Calculated properties

Calculations on a neutral As interstitial in NpAs2 [P4/nmm] (24-atom cell, Np-rich) with MACE-MPA-0 (machine-learned potential) yield an E_form of 2.95 eV.
Calculations on a neutral In-on-Ga antisite (site 5 of 6) in InGa6Sb7 [Cm] (42-atom cell, from the pure elements) with r2SCAN+D3(BJ) yield an E_form of 0.08 eV.
Calculations on the neutral V_Sr defect in Sr2CoCuP2 [P-6m2] (24-atom host supercell, chemical potentials taken from the elemental phases) with r2SCAN+rVV10 (remark: doubtful) yield an E_form of 2.71 eV.
With PET-OMAD-S (machine-learned potential), we obtain for the neutral V_Cu defect in ZrCuAl2 [P4/mmm] (32-atom host supercell, chemical potentials taken from the elemental phases) an E_form of 1.50 eV.
Calculations on a neutral O vacancy (next to 2 Hf and 1 Ti) in Hf2TiGeO8 [P2/m] (24-atom cell, from the pure elements) with SevenNet-l3i5 (machine-learned potential) yield an E_form of 6.22 eV.
Calculations on the neutral V_Te defect in Ag2HgSnS3Te [Cm] (32-atom host supercell, chemical potentials taken from the elemental phases) with PBEsol yield an E_form of 0.81 eV.
Calculations on the neutral V_Ga defect (12-fold site) in DyCoGa5 [P4/mmm] (28-atom host supercell, chemical potentials taken from the elemental phases) with MACE-MPA-0 (machine-learned potential) yield an E_form of 1.29 eV.
With r2SCAN+rVV10, we obtain for the neutral V_Pt defect (site 4 of 4) in Y2Pt9Ag [P4/mmm] (24-atom host supercell, chemical potentials taken from the elemental phases) (remark: doubtful: it includes the strain energy of another functional's geometry) an E_form of 1.26 eV.
Calculations on a neutral Te vacancy (site 1 of 5) in Hg6SeTe5 [Pm] (24-atom cell, from the pure elements) with HSE06 (remark: doubtful: it includes the strain energy of another functional's geometry) yield an E_form of 1.32 eV.
With PBEsol, we obtain for the neutral V_Hf defect (8-fold site) in Hf5Pt3 [P6_3/mcm] (Pt-rich environment, 32 atoms per supercell) an E_form of -0.24 eV.
Calculations on a neutral As vacancy (next to 1 B) in Ga2B4As3Sb3 [P3m1] (36-atom cell, from the pure elements) with PBEsol yield an E_form of 2.22 eV.
With PET-OMat-S (machine-learned potential), we obtain for the neutral V_Co defect in W2IrCo [P4/mmm] (32-atom host supercell, chemical potentials taken from the elemental phases) an E_form of 2.91 eV.